Calculated properties

Ga2ZnRuSr [P4/mmm] by DFT (r2SCAN) => R at λ = 450 nm 45 %, R at λ = 550 nm 40 %, R at λ = 633 nm 38 %, R at λ = 650 nm 38 %
RhZr2Ge2 [P4/mbm] by DFT (r2SCAN) => R at λ = 450 nm 49 %, R at λ = 550 nm 48 %, R at λ = 633 nm 48 %, R at λ = 650 nm 48 %
La2Pd2Ga [C2/m] by DFT (r2SCAN) => R at λ = 450 nm 42 %, R at λ = 550 nm 53 %, R at λ = 633 nm 61 %, R at λ = 650 nm 62 %
Ga4Au3PdY2 [P-4m2] by DFT (r2SCAN) => R at λ = 450 nm 44 %, R at λ = 550 nm 54 %, R at λ = 633 nm 61 %, R at λ = 650 nm 61 %
Zn5Y4Sr [P4/mmm] by DFT (r2SCAN) => R at λ = 450 nm 49 %, R at λ = 550 nm 51 %, R at λ = 633 nm 50 %, R at λ = 650 nm 50 %
h-RuHfP by DFT (r2SCAN) => R at λ = 450 nm 50 %, R at λ = 550 nm 52 %, R at λ = 633 nm 50 %, R at λ = 650 nm 49 %
Pt9PdZr2 [P4/mmm] by DFT (r2SCAN) => R at λ = 450 nm 57 %, R at λ = 550 nm 62 %, R at λ = 633 nm 66 %, R at λ = 650 nm 66 %
Zn8Rh4Sr [I4/mmm] by DFT (r2SCAN) => R at λ = 450 nm 47 %, R at λ = 550 nm 49 %, R at λ = 633 nm 54 %, R at λ = 650 nm 55 %
Ga3Rh [P4_2/mnm] by DFT (r2SCAN) => R at λ = 450 nm 52 %, R at λ = 550 nm 52 %, R at λ = 633 nm 50 %, R at λ = 650 nm 49 %
C15 HfCo2 [Fd-3m] by DFT (r2SCAN) => R at λ = 450 nm 58 %, R at λ = 550 nm 60 %, R at λ = 633 nm 64 %, R at λ = 650 nm 63 %
ScPtZn3 [Pm-3m] by DFT (r2SCAN) => R at λ = 450 nm 42 %, R at λ = 550 nm 50 %, R at λ = 633 nm 56 %, R at λ = 650 nm 57 %
PtNi6Sb [P-6m2] by DFT (r2SCAN) => R at λ = 450 nm 55 %, R at λ = 550 nm 63 %, R at λ = 633 nm 65 %, R at λ = 650 nm 65 %